compound & case & theory & remark & ¹⁷O quadrupolar coupling constant C_Q [MHz] \\
\hline
Ga-Zn-O in the amorphous phase (Ga:Zn at. ratio 5:1) & O atom (bonded to 2 Ga and 1 Zn; 3.12 Å from the defect) at interstitial H (charge -1; as a hydroxyl; nearest metals Ga at 2.5 Å, Zn at 2.5 Å, Ga at 2.6 Å, Ga at 2.7 Å and Ga at 2.9 Å) & HSE06 on r²SCAN geometries & such values missed their lab check; a learned potential made the glass; metals trap two of the electrons & 6.30 \\